First-principles data

With r²SCAN, we obtain for orthorhombic Al₂MgNi (#63) (remark: metallic, and in good metals electrons carry most of the heat) a bulk-to-shear modulus ratio of 1.87, a longitudinal sound velocity of 6.64 km s⁻¹, a S-wave velocity VS of 3.71 km s⁻¹, a vm of 4.13 km s⁻¹, a Debye temperature (ΘD) of 492 K and a κL,min of 1.3 W/(m·K).
Calculations on cubic Cr₂PdS₄ (#227) with r²SCAN yield a bare plasma frequency ωpl of 2.78 eV, a root-mean-square Fermi velocity of 3.58 ×10⁵ m/s, a bulk resistivity × electron mean free path of 24.3 ×10⁻¹⁶ Ω m² and a degree of spin polarization of the current of -4 %.
Calculations on orthorhombic Ba₂GaTe₅Ti (#36) with HSE yield a theoretical lowest direct bandgap of 1.13 eV and a theoretical fundamental gap including spin–orbit effects of 1.14 eV.
Calculations on trigonal O₉Sr₃Ta₂V (#164) with r2SCAN+U yield an electron mass m* in the basal (ab) plane of 0.74 m_e and an electron effective mass along the c axis of 0.93 m_e.
With r²SCAN, we obtain for Ti6Ge2As (P-62m) an interband contribution to ε2 at 3 eV of 17 and an interband contribution to ε2 at 5 eV of 11.
With r2SCAN+rVV10, we obtain for CaEuPBr (R3m) a V/N of 28 Å3/atom.
With r2SCAN+rVV10, we obtain for tetragonal La₅NaSe₈ (#82) an electron DOS effective mass of 0.73 m_e, a 300 K effective density of conduction-band states NC of 1.6e+19 cm⁻³, an energy separation to the next conduction band of 0.15 eV, an effective hole mass of 1.1 m_e, a hole DOS effective mass of 4.4 m_e and a 300 K effective density of valence-band states NV of 2.3e+20 cm⁻³.
Calculations on cubic dicesium lithium hexacyanochromate(III) (#225) with r²SCAN yield a magnetic transition temperature (MFA) of 4.0 K, a Curie-Weiss temperature θCW of -12 K, an energy width of the spin-wave spectrum of 1.4 meV and a fastest spin-wave speed of 1.1 km s⁻¹.
With r²SCAN, we obtain for orthorhombic GeLa₂Zn₃ (#69) a theoretical band-gap energy of 0.0 eV.
Calculations on cubic InO₈Pd₆ (#225) with r²SCAN yield a modulus of elasticity in shear of 37.4 GPa, a Young's modulus E of 104 GPa, a Poisson's ratio σ of 0.39, a crystallographic density Dx of 6.79 g/cc, a B of 162 GPa and an A^U of 0.04.
With r²SCAN, we obtain for rhombohedral In₄MnS₈Sn (#160) a mean atoms-in-molecules (AIM) basin volume for Mn of 11.4 Å^3, a mean atoms-in-molecules (AIM) basin volume for In of 16.5 Å^3, a mean atoms-in-molecules (AIM) basin volume for Sn of 21.9 Å^3 and a mean atoms-in-molecules (AIM) basin volume for S of 27.9 Å^3.
Calculations on beta-RuTa with r²SCAN yield a logarithmic volume derivative of the magnetic moment of 3.09 and a B of 258 GPa.
With r2SCAN+rVV10, we obtain for monoclinic As₂BiLa₄Se (#10) an elastic stiffness C11 of 117 GPa, an elastic stiffness C12 of 35.2 GPa, an elastic stiffness C13 of 49.3 GPa, an elastic stiffness C22 of 117 GPa, an elastic stiffness C23 of 49.5 GPa and an elastic stiffness C33 of 103 GPa.
With r²SCAN, we obtain for tetragonal Au₃Mg₂Sc₂Zn (#115) an incompressibility of 97 GPa.
With r²SCAN, we obtain for trigonal CaO₆Rh₂ (#162) a V/N of 13 Å3/atom.
With r²SCAN, we obtain for orthorhombic Co₅P₂Sc (#71) a mean atoms-in-molecules (AIM) basin volume for Sc of 10.4 Å^3, a mean atoms-in-molecules (AIM) basin volume for Co of 11.4 Å^3 and a mean atoms-in-molecules (AIM) basin volume for P of 14.0 Å^3.